Calculated properties

## Pb2CuPuO8 (space group C2/m)
DFT-r2SCAN results
minimum Pu–O interatomic distance: 1.83 Å
minimum Cu–O interatomic distance: 1.88 Å
minimum Pb–O interatomic distance: 2.14 Å

## orthorhombic Rh5PtZn6 (space group Cmmm)
DFT-r2SCAN results
minimum Rh–Zn interatomic distance: 2.57 Å
minimum Pt–Zn interatomic distance: 2.61 Å

## Y2Fe2Co15 (space group R-3m)
DFT-r2SCAN results
Co–Co nearest-neighbor distance: 2.37 Å
Fe–Fe nearest-neighbor distance: 2.37 Å
minimum Y–Co interatomic distance: 2.94 Å

## monoclinic La(NO3)3 (space group P21/c)
r2SCAN+rVV10 results
minimum N–O interatomic distance: 1.23 Å
minimum La–O interatomic distance: 2.47 Å